- rocksalt aluminium phosphide: GFN1-xTB (tight binding) relative energy vs. the wurtzite polymorph 179.3 meV/atom